Computed values

formula & symmetry & case & measured & theory & remark & result \\
\hline
V₄Ga₂PN & No. 187 & 2:2 superlattice & - & DFT (PBE) & - & D(E) averaged from about 0.4 eV below to about 0.4 eV above E_F 0.820 states/eV per atom \\
MgI₂ & - & 2D slab, parallel-stacked bilayer, I on top of I & - & hybrid DFT (HSE06) & - & electron affinity χ 2.50 eV \\
CdMgSSe & P3m1 & - & - & DFT (PBEsol) & - & cell volume per atom 25.4 Å³/atom \\
NaLiSb₂Se₄ & No. 25 & 1:1 superlattice & - & revTPSS & - & enthalpy of formation -0.67 eV per atom \\
SiSSe & - & sheet, two layers, turned 180°, Se over Si & - & HSE06@PBE & doubtful & E_vac − E_VBM 6.34 eV \\
SrSe₂ & No. 139 & - & - & optB88-vdW & - & hole effective mass (harmonic mean over directions) 0.676 m_e \\
ZrSSe & - & 2D slab, two monolayers stacked with a 180° twist, sulfur above selenium & - & PET-OMAD-S+D3(BJ) (machine-learned potential) & - & bilayer E_bind per unit area 0.470 J m⁻² \\
SiGeS₄ & No. 49 & 1:1 superlattice & - & r2SCAN+rVV10 & - & hole effective mass (harmonic mean over directions) 1.751 m_e \\
HfZrN₂ & No. 187 & - & - & DFT (PBE) & - & a 3.173 Å; lattice parameter c 5.471 Å; mass density 10.36 g cm⁻³; average distance from each atom to its closest neighbor 2.281 Å; average bond length from Hf to its 6 closest atoms 2.275 Å \\
hexagonal close-packed Ir & - & - & - & DFT (PBEsol) & - & D(E) averaged from about 0.4 eV below to about 0.4 eV above E_F 1.178 states/eV per atom \\
GaSb & - & - & band gap 0.72 eV (sphalerite, at Γ) & B3LYP & - & computed band gap E_g 0.99 eV \\
InAlAsBi & No. 25 & - & - & rSCAN & - & computed band gap E_g 0.00 eV \\
BiSbTe3 & - & sheet, two layers, turned 180°, Te over Te & - & DFT (LDA) & - & E_vac − E_VBM 5.19 eV \\
ZrSeTe & - & sheet, two layers, turned 180°, Te over a hollow & - & DFT (LDA) & doubtful: the smearing may have much effect on the result & E_vac − E_VBM 5.65 eV \\
InGaS₂ & - & 2D slab & - & HSE06+D3(BJ) & doubtful & electron affinity χ 3.87 eV \\
TiWAl₄ & No. 216 & - & - & MACE-MPA-0 (machine-learned potential) & - & G_H 84.14 GPa; polycrystalline Young's modulus (Hill) 221.5 GPa; C11 302.0 GPa; C12 150.0 GPa; C44 90.01 GPa; highest zone-center phonon frequency of the computed cell 526.5 1/cm \\